DFT results

1. amorphous SiO2 with 4.1 OH per nm², band of the bend of OH bonded to Si (mixed with the Si-O stretch of OH bonded to Si; the higher in wavenumber of 2 such; one mode per cell) at the reacting site before the step O-H* + O-SiCl3* → (O)2SiCl2* + HCl (earlier: SiCl4 binds at O-H and loses Cl as HCl), 1.5 nm² cell: PBEsol (remark: not checked against measurements; one small patch, and a learned potential made the glass; rough, from few k-points) in-plane IR intensity per cell (x + y) 46 km/mol